hexagonal indium mononitride, bromine incorporated on the nitrogen sublattice by r²SCAN → shortest Br–In bond length, q = +2 2.66 angstrom, displacement of Br from the lattice site in charge state +2 0.12 angstrom